Formula & Theory & Bulk modulus [GPa] & expt. \\
\hline
gamma-Sn₃N₄ & LAK & 177 & bulk modulus = 149 GPa (γ, spinel, equation of state) \\